AMSET without the carriers' screening of phonons (r2SCAN's bands fitted to HSE06's, with spin-orbit coupling) run on hexagonal scandium oxysulfide (Sc₂O₂S) in P6₃/mmc finished: fraction of hole scattering due to polar phonons in the pure crystal at 600 K = 90 %, AMSET p-type PF_best/PF_worst at 600 K and the optimal doping for the best axis = 36.8, AMSET best-axis power factor S²σ at optimal hole doping at 600 K = 11.3 μW/(cm K²), hole conductivity σp from AMSET (10¹⁹ holes/cm³, 600 K) = 10 S/cm, hole drift mobility μ computed using AMSET at a carrier density of 10¹⁹ cm⁻³ and 600 K = 6 cm² V⁻¹ s⁻¹
AMSET without the carriers' screening of phonons (r2SCAN's bands fitted to HSE06's, with spin-orbit coupling) run on AgCd2InS4 in Cm finished: fraction of hole scattering due to polar phonons in the pure crystal at 600 K = 89 %, AMSET p-type PF_best/PF_worst at 600 K and the optimal doping for the best axis = 20.5, AMSET best-axis power factor S²σ at optimal hole doping at 600 K = 15.3 μW/(cm K²), hole conductivity σp from AMSET (10¹⁹ holes/cm³, 600 K) = 7 S/cm, hole drift mobility μ computed using AMSET at a carrier density of 10¹⁹ cm⁻³ and 600 K = 4 cm² V⁻¹ s⁻¹
AMSET without the carriers' screening of phonons (r2SCAN's bands fitted to HSE06's, with spin-orbit coupling) run on triclinic ScGe₃Te₆ in P1̄, temperature: 600, bands: hse06, carriers: holes, doping: 19 finished: fraction of hole scattering due to polar phonons in the pure crystal at 600 K = 62 %, hole POP scattering rate at 600 K (undoped crystal) = 99.6 per ps, thermoelectric power from AMSET for 10¹⁹ holes/cm³ at 600 K = 439 μV K⁻¹
AMSET without the carriers' screening of phonons (r2SCAN's bands fitted to HSE06's, with spin-orbit coupling) run on HgCd4Te5 in R3m finished: fraction of hole scattering due to polar phonons in the pure crystal at 600 K = 92 %, AMSET p-type PF_best/PF_worst at 600 K and the optimal doping for the best axis = 2.9, AMSET best-axis power factor S²σ at optimal hole doping at 600 K = 6.7 μW/(cm K²), hole conductivity σp from AMSET (10¹⁹ holes/cm³, 600 K) = 33 S/cm, hole drift mobility μ computed using AMSET at a carrier density of 10¹⁹ cm⁻³ and 600 K = 21 cm² V⁻¹ s⁻¹
AMSET without the carriers' screening of phonons (r2SCAN's bands fitted to HSE06's, with spin-orbit coupling) run on orthorhombic NaP₅ in Pnma finished: fraction of hole scattering due to polar phonons in the pure crystal at 600 K = 98 %, AMSET p-type PF_best/PF_worst at 600 K and the optimal doping for the best axis = 1.9, AMSET best-axis power factor S²σ at optimal hole doping at 600 K = 8.1 μW/(cm K²), hole conductivity σp from AMSET (10¹⁹ holes/cm³, 600 K) = 8 S/cm, hole drift mobility μ computed using AMSET at a carrier density of 10¹⁹ cm⁻³ and 600 K = 5 cm² V⁻¹ s⁻¹
AMSET without the carriers' screening of phonons (r2SCAN's bands fitted to HSE06's, with spin-orbit coupling) run on monoclinic AgInTeSe in Cc finished: fraction of hole scattering due to polar phonons in the pure crystal at 600 K = 91 %, AMSET p-type PF_best/PF_worst at 600 K and the optimal doping for the best axis = 1.4, AMSET best-axis power factor S²σ at optimal hole doping at 600 K = 15.7 μW/(cm K²), hole conductivity σp from AMSET (10¹⁹ holes/cm³, 600 K) = 36 S/cm, hole drift mobility μ computed using AMSET at a carrier density of 10¹⁹ cm⁻³ and 600 K = 23 cm² V⁻¹ s⁻¹
AMSET without the carriers' screening of phonons (r2SCAN's bands fitted to HSE06's, with spin-orbit coupling) run on monoclinic Cu₂SiS₃ in Cc finished: fraction of hole scattering due to polar phonons in the pure crystal at 600 K = 92 %, AMSET p-type PF_best/PF_worst at 600 K and the optimal doping for the best axis = 2.9, AMSET best-axis power factor S²σ at optimal hole doping at 600 K = 32.0 μW/(cm K²), hole conductivity σp from AMSET (10¹⁹ holes/cm³, 600 K) = 16 S/cm, hole drift mobility μ computed using AMSET at a carrier density of 10¹⁹ cm⁻³ and 600 K = 10 cm² V⁻¹ s⁻¹
AMSET without the carriers' screening of phonons (r2SCAN's bands fitted to HSE06's, with spin-orbit coupling) run on MgZn2S3 in Cmc21 finished: fraction of hole scattering due to polar phonons in the pure crystal at 600 K = 95 %, AMSET p-type PF_best/PF_worst at 600 K and the optimal doping for the best axis = 1.2, AMSET best-axis power factor S²σ at optimal hole doping at 600 K = 11.4 μW/(cm K²), hole conductivity σp from AMSET (10¹⁹ holes/cm³, 600 K) = 6 S/cm, hole drift mobility μ computed using AMSET at a carrier density of 10¹⁹ cm⁻³ and 600 K = 4 cm² V⁻¹ s⁻¹
AMSET without the carriers' screening of phonons (r2SCAN's bands fitted to HSE06's, with spin-orbit coupling) run on rhombohedral CdInSbTe in R3m finished: fraction of hole scattering due to polar phonons in the pure crystal at 600 K = 89 %, AMSET p-type PF_best/PF_worst at 600 K and the optimal doping for the best axis = 1.5, AMSET best-axis power factor S²σ at optimal hole doping at 600 K = 19.6 μW/(cm K²), hole conductivity σp from AMSET (10¹⁹ holes/cm³, 600 K) = 102 S/cm, hole drift mobility μ computed using AMSET at a carrier density of 10¹⁹ cm⁻³ and 600 K = 64 cm² V⁻¹ s⁻¹
AMSET without the carriers' screening of phonons (r2SCAN's bands fitted to HSE06's, with spin-orbit coupling) run on chalcopyrite AGSe finished: fraction of hole scattering due to polar phonons in the pure crystal at 600 K = 93 %, AMSET p-type PF_best/PF_worst at 600 K and the optimal doping for the best axis = 1.1, AMSET best-axis power factor S²σ at optimal hole doping at 600 K = 9.4 μW/(cm K²), hole conductivity σp from AMSET (10¹⁹ holes/cm³, 600 K) = 20 S/cm, hole drift mobility μ computed using AMSET at a carrier density of 10¹⁹ cm⁻³ and 600 K = 13 cm² V⁻¹ s⁻¹
AMSET without the carriers' screening of phonons (r2SCAN's bands fitted to HSE06's, with spin-orbit coupling) run on rhombohedral aluminium sulfide (Al₂S₃) in R3̄c finished: fraction of hole scattering due to polar phonons in the pure crystal at 600 K = 97 %, AMSET p-type PF_best/PF_worst at 600 K and the optimal doping for the best axis = 1.5, AMSET best-axis power factor S²σ at optimal hole doping at 600 K = 15.2 μW/(cm K²), hole conductivity σp from AMSET (10¹⁹ holes/cm³, 600 K) = 12 S/cm, hole drift mobility μ computed using AMSET at a carrier density of 10¹⁹ cm⁻³ and 600 K = 7 cm² V⁻¹ s⁻¹
AMSET without the carriers' screening of phonons (r2SCAN's bands fitted to HSE06's, with spin-orbit coupling) run on Hg(OH)F in P212121 finished: fraction of hole scattering due to polar phonons in the pure crystal at 600 K = 95 %, AMSET p-type PF_best/PF_worst at 600 K and the optimal doping for the best axis = 4.2, AMSET best-axis power factor S²σ at optimal hole doping at 600 K = 4.0 μW/(cm K²), hole conductivity σp from AMSET (10¹⁹ holes/cm³, 600 K) = 1 S/cm, hole drift mobility μ computed using AMSET at a carrier density of 10¹⁹ cm⁻³ and 600 K = 1 cm² V⁻¹ s⁻¹
AMSET without the carriers' screening of phonons (r2SCAN's bands fitted to HSE06's, with spin-orbit coupling) run on alpha-cesium monoantimonide in P2₁2₁2₁ finished: fraction of hole scattering due to polar phonons in the pure crystal at 600 K = 94 %, AMSET p-type PF_best/PF_worst at 600 K and the optimal doping for the best axis = 10.4, AMSET best-axis power factor S²σ at optimal hole doping at 600 K = 15.8 μW/(cm K²), hole conductivity σp from AMSET (10¹⁹ holes/cm³, 600 K) = 4 S/cm, hole drift mobility μ computed using AMSET at a carrier density of 10¹⁹ cm⁻³ and 600 K = 2 cm² V⁻¹ s⁻¹
AMSET without the carriers' screening of phonons (r2SCAN's bands fitted to HSE06's, with spin-orbit coupling) run on orthorhombic MgSiN2 in Pna21 finished: fraction of hole scattering due to polar phonons in the pure crystal at 600 K = 79 %, AMSET p-type PF_best/PF_worst at 600 K and the optimal doping for the best axis = 3.7, AMSET best-axis power factor S²σ at optimal hole doping at 600 K = 11.4 μW/(cm K²), hole conductivity σp from AMSET (10¹⁹ holes/cm³, 600 K) = 6 S/cm, hole drift mobility μ computed using AMSET at a carrier density of 10¹⁹ cm⁻³ and 600 K = 4 cm² V⁻¹ s⁻¹
AMSET without the carriers' screening of phonons (r2SCAN's bands fitted to HSE06's, with spin-orbit coupling) run on tetragonal Sr₄BiNTe in I4mm finished: fraction of hole scattering due to polar phonons in the pure crystal at 600 K = 97 %, AMSET p-type PF_best/PF_worst at 600 K and the optimal doping for the best axis = 1.5, AMSET best-axis power factor S²σ at optimal hole doping at 600 K = 4.98 μW/(cm K²), hole conductivity σp from AMSET (10¹⁹ holes/cm³, 600 K) = 24 S/cm, hole drift mobility μ computed using AMSET at a carrier density of 10¹⁹ cm⁻³ and 600 K = 15 cm² V⁻¹ s⁻¹